* MgAgAs-type PtTiGe, Mo$_{\mathrm{Ge}}$, dopant: Mo, 12.5%: HSE06 calculated largest E$_g$ near the Fermi energy 1.032 eV, calculated HOMO-LUMO energy gap ΔE$_{HL}$ 1.032 eV, net spin magnetization integrated over the cell 2 μ_B, maximum atom-resolved spin moment 1.362 μ_B
* Mg$_2$CaS$_3$ in Immm, no. 71, (010) face, film thickness 10.8 Å: LDA ionisation energy 5.44 eV
* Zr$_3$PbSrO$_8$ in Cm, no. 8: LAK (remark: doubtful: it includes the strain energy of another functional's geometry) E$_f$ -3.33 eV per atom
* Y3Pd2Zn in P-3m1: HISS near-Fermi-level density of states (DOS, window half-width ≈ 0.4 eV) 0.522 states/eV per atom
* Fe3Al in Fm-3m, Pt substituting for Fe (next to 4 Al and 4 Fe), 16.7% Pt: r²SCAN cell parameter a 5.857 Å, average distance from the impurity site to the 8 nearest atoms 2.571 Å, per-atom volume change ΔV/V$_0$ 3.943 %
* La$_8$AsP$_3$Se$_4$ in C2, no. 5: HSE06 calculated band gap 0.00 eV
* VS$_2$N$_3$Br$_2$ in P$\bar{1}$, no. 2, neutral Va$_{\mathrm{Br}}$ (1-fold site), cell size N$_{atoms}$ = 32: HSE06+D3(BJ) net spin magnetization integrated over the cell 1 μ_B, maximum atom-resolved spin moment 1.075 μ_B
* NiCuSrF$_6$ in C2, no. 5, (100) face, film thickness 8.1 Å: r²SCAN net spin moment 0.33 μB/atom
* NiI3 in P321: HSE06 (remark: doubtful) calculated band gap 0.00 eV
* CdSb$_2$O$_6$ in P$\bar{3}$1m, no. 162, Mo$_{\mathrm{Sb}}$, substituted fraction x = 1/6: LDA net spin magnetization integrated over the cell 0.926 μ_B, maximum atom-resolved spin moment 0.607 μ_B
* HfZrTi6Mn4 in I4/mmm: AM05 near-Fermi-level density of states (DOS, window half-width ≈ 0.4 eV) 1.242 states/eV per atom
* fcc neptunium dihydride, Ti$_{\mathrm{Np}}$, substituted fraction x = 1/8: LDA (remark: not the ground state) energy of substitution -1.68 eV
* Al$_2$In$_4$P$_5$As in Pmm2, no. 25, Ti$_{\mathrm{Al}}$ (site 1 of 2), substituted fraction x = 1/4: PBEsol maximum atom-resolved spin moment 0.716 μ_B
* SnRh$_2$Ti in I4/mmm, no. 139, (100) face, film thickness 8.2 Å: vdW-DF3-opt2 calculated band gap 0.00 eV
* B2 FeCo, substitutional vanadium on the cobalt site, substituted fraction x = 1/16: optPBE-vdW (remark: doubtful) near-Fermi-level density of states (DOS, window half-width ≈ 0.4 eV) 0.991 states/eV per atom, spin polarisation near the Fermi level -60.54 %, net spin magnetization integrated over the cell 64.97 μ_B, maximum atom-resolved spin moment 2.619 μ_B
* NaRbSe in P4/nmm, no. 129, (100) face, film thickness 12.0 Å: PBEsol+D3(BJ) (remark: doubtful: it includes the strain energy of another functional's geometry) surface energy σ 0.54 J m⁻²
* TiTa2AlC2 in P63/mmc, neutral Ta vacancy, 48-atom cell: r²SCAN+SOC near-Fermi-level density of states (DOS, window half-width ≈ 0.4 eV) 0.287 states/eV per atom
* VCo3 in Pm-3m: PBEsol E$_f$ -0.22 eV per atom
* GaPd$_2$Mn, (100) surface slab, thickness ≈ 8 Å, indexed as {110} in the underlying tetragonal cell, Al substituted for the outermost Ga: HSE06 WF 4.32 eV
* Bi$_4$In$_8$Se$_3$S in C222, no. 21: r²SCAN E$_f$ -0.29 eV per atom
* CuRhCoMo in I$\bar{4}$m2, no. 119: SevenNet-l3i5 (machine-learned potential) bulk elastic modulus 218 GPa
* 6H-SiC in P63mc, Be substituting for Si (site 3 of 3), 1 in 24: PET-OMat-S (machine-learned potential) energy of substitution 3.27 eV
* CaIrSn3 in I4mm, (100) surface, 7.1 Å film: r²SCAN+SOC (remark: doubtful: the cells may differ in a second way, such as a distortion that only some of them made, so their differences needn't come from the stated change) surface energy σ 0.73 J m⁻²
* Bi$_3$GaIn$_2$ in P2/m, no. 10: r²SCAN avg. distance from Ga to its 12 NNs 3.412 Å